Calculated properties

M-phase (P21/c) ZrO$_2$ ($\bar{1}$11) film with 6 layers of metal ions and vacuum on both sides, 2×1 cell, bare, doped with 2 La for Zr and 1 O vacancy per 89 Å² cell, dopants in the second cation layer by LDA on r2SCAN+rVV10 geometries (remark: not checked against measurements) -> La dissolution energy from hexagonal-phase La$_2$O$_3$, with monoclinic ZrO$_2$ as by-product 0.592 eV per La, change in vacuum-level discontinuity on dopant incorporation (surface near the dopants minus remote surface) -0.17 eV
M-phase (P21/c) Hf$_{0.5}$Zr$_{0.5}$O$_2$ ($\bar{1}$11) film with 6 layers of metal ions and vacuum on both sides, Hf and Zr in alternate planes, with 2 H2O taken up on each face, doped with 1 La for Hf and 1 interstitial H per 44 Å² cell, dopants in the middle layers by r2SCAN on r2SCAN+rVV10 geometries (remark: not checked against measurements) -> doping reaction energy (reactants: H$_2$O and hexagonal La$_2$O$_3$, by-product: monoclinic HfO$_2$) 0.895 eV per La
unsupported (001) nanosheet comprising 6 cationic layers of antipolar Pbca-HfO$_2$, indexed on a 10.0 × 5.2 × 5.0 Å cell, bare, doped with 1 La for Hf and 1 interstitial H per 52 Å² cell, dopants in the second cation layer by r2SCAN on r2SCAN+rVV10 geometries (remark: not checked against measurements; includes a move of the H to the surface) -> doping reaction energy (reactants: H$_2$O and hexagonal La$_2$O$_3$, by-product: monoclinic HfO$_2$) -0.611 eV per La, change in vacuum-level discontinuity on dopant incorporation (surface near the dopants minus remote surface) -0.99 eV